DFT results

Q: What does r2SCAN+U give for MnZnPbF₆ (P-31c)?
A: The ΔEf is -2.69 eV/atom.

Task: estimate the r2SCAN+rVV10 result for Ba₂GeSb₂ (P2₁/c).
Answer: ΔEf -0.98 eV/atom

Q: What does r2SCAN give for PtNiCoNb (Pmmm)?
A: The ΔEf is -0.33 eV/atom.

Q: What does r2SCAN give for Zr6SnC (R-3)?
A: The ΔEf is -0.42 eV/atom.